compound  space group  method  remark  bulk over shear modulus  longitudinal sound speed [km/s]  transverse sound speed [km/s]  mean sound speed [km/s]  Debye temperature [K]  minimum lattice thermal conductivity [W/(m K)]
BaIr₂PdGa₄  R3̄m, No. 166  DFT (r2SCAN)  metallic, and in good metals electrons carry most of the heat  2.00  3.99  2.18  2.43  271  0.65
ThSe₂I₂  C2/m, No. 12  r2SCAN+rVV10  -  2.02  2.05  1.12  1.25  111  0.21
SrCa₃Pt₄  P4/mmm, No. 123  DFT (r2SCAN)  metallic, and in good metals electrons carry most of the heat  3.11  3.34  1.58  1.78  190  0.46
Sr₂PdHfO₆  P2₁/c, No. 14  DFT (r2SCAN)  -  2.02  6.32  3.45  3.85  490  1.3
Ba₂AlS₄  P1̄, No. 2  r2SCAN+rVV10  -  2.11  4.24  2.28  2.55  253  0.54
Ba₄Au  Pm3̄m, No. 221  DFT (r2SCAN)  metallic, and in good metals electrons carry most of the heat  1.87  2.40  1.34  1.49  116  0.19
K2Ti2O5  C2/m  DFT (r2SCAN)  -  2.08  6.14  3.32  3.71  442  1.1
Y6Zn23  Fm-3m  DFT (r2SCAN)  metallic, and in good metals electrons carry most of the heat  1.78  4.65  2.64  2.93  339  0.83
Sc₂HfNi₃  Cmmm, No. 65  DFT (r2SCAN)  metallic, and in good metals electrons carry most of the heat  2.75  4.86  2.40  2.70  320  0.86
HfNiBC  P4/nmm, No. 129  DFT (r2SCAN)  metallic, and in good metals electrons carry most of the heat  1.93  6.22  3.44  3.83  523  1.5
MoPt₃Si₄  Pnma, No. 62  DFT (r2SCAN)  metallic, and in good metals electrons carry most of the heat  2.11  5.47  2.95  3.29  399  1.0
CaLaAsS  R3m, No. 160  r2SCAN+rVV10  -  1.57  5.06  2.97  3.29  328  0.69